{"compound": "TaNb3S8", "space_group": "P-6m2, No. 187", "method": "GFN1-xTB (tight binding)", "lowest optical phonon frequency at Γ (imaginary shown as negative) [cm^-1]": -42.06}
{"compound": "AlN", "system": "+3% biaxial strain in the (0001) plane, other dimensions held", "method": "r2SCAN+D4", "lowest optical phonon frequency at Γ (imaginary shown as negative) [cm^-1]": 255.5, "ε∞ (isotropic average)": 4.291, "experimental value": "unstrained AlN (P63mc): electronic permittivity = 4.6"}
{"compound": "Sn2PbSi", "space_group": "P3m1, No. 156", "method": "DFT-PBE", "lowest optical phonon frequency at Γ (imaginary shown as negative) [cm^-1]": 27.22}
{"compound": "Cd2SSe", "space_group": "P4/mmm, No. 123", "system": "+0.8% uniaxial strain along [001]", "method": "DFT-PBEsol", "lowest optical phonon frequency at Γ (imaginary shown as negative) [cm^-1]": 41.18}
{"compound": "Ba2TiTaO6", "space_group": "P4/mmm", "method": "DFT-PBE", "lowest optical phonon frequency at Γ (imaginary shown as negative) [cm^-1]": 94.13}
{"compound": "rhombohedral Sb", "space_group": "R-3m", "system": "-2.25% uniaxial strain along [1-100]", "method": "WC", "lowest optical phonon frequency at Γ (imaginary shown as negative) [cm^-1]": 82.38}
{"compound": "chalcopyrite MgSiAs2", "space_group": "I-42d, No. 122", "method": "PET-OMat-S (machine-learned potential)", "lowest optical phonon frequency at Γ (imaginary shown as negative) [cm^-1]": 76.55}
{"compound": "W2S3Se", "space_group": "Pmm2, No. 25", "system": "+2% uniaxial strain along [001]", "method": "PET-OMAD-S+D3(BJ) (machine-learned potential)", "lowest optical phonon frequency at Γ (imaginary shown as negative) [cm^-1]": 30.39}
{"compound": "Ir2TlSn2", "space_group": "P-3m1, No. 164", "method": "PET-OMat-S (machine-learned potential)", "lowest optical phonon frequency at Γ (imaginary shown as negative) [cm^-1]": 54.56}
{"compound": "SnGe2O6", "space_group": "C222, No. 21", "method": "MACE-MPA-0 (machine-learned potential)", "lowest optical phonon frequency at Γ (imaginary shown as negative) [cm^-1]": -99.21}
{"compound": "H2ZnO2", "system": "2D form", "method": "DFT-PBEsol", "lowest optical phonon frequency at Γ (imaginary shown as negative) [cm^-1]": 229.9}
{"compound": "CdMnO2", "space_group": "P3m1, No. 156", "method": "PET-OMat-S (machine-learned potential)", "lowest optical phonon frequency at Γ (imaginary shown as negative) [cm^-1]": 36.06}